Calculated properties

pristine Cu(100) against a methylated amorphous SiO2 model of SiOCH bearing 2.8 Si-CH3 and 1.4 OH groups per nm², initial uptake of bis(ethylcyclopentadienyl)ruthenium with no inhibitor, precursor partial pressure 10 Pa; transition-state theory on r2SCAN+rVV10 (no better than guessing on published processes) (remark: this method missed its lab check on sticking probabilities; first steps on ideal surfaces, not a film's selectivity; one patch of a glass that a learned potential made; the slab may have a lower form; this approach missed its lab check on selectivity; uptake on Cu(100) may be too high; uptake on SiOCH may be too high); log10 of the uptake rate on Cu(100) over that on SiOCH (250 °C) 16.3; log10 of the uptake rate on Cu(100) over that on SiOCH (350 °C) 12.9
amorphous Ta2O5 film surface with an areal OH density of 4.7/nm², reaction O-[C5H13O2Si]* + MoCl5 → O-MoCl4* + [C5H13O2Si]Cl at a full inhibitor layer of trimethoxy(propyl)silane (bound by Si(nPr)(OMe)3 + H* → SiC5H13O2* + CH4O; 1.6 per nm²), 1.27 nm² surface unit cell, gas-phase pressure of 10 Pa; transition-state theory on r2SCAN+rVV10 (remark: not checked against measurements; an unconfirmed saddle; one patch of a glass that a learned potential made; the slab has a lower form; with estimated vibrations); log10 of the prefactor of the reaction from the adsorbed state in s⁻¹ (400 °C) 13.2; log10 of the rate constant of the reaction from the adsorbed state in s⁻¹ (400 °C) 0.1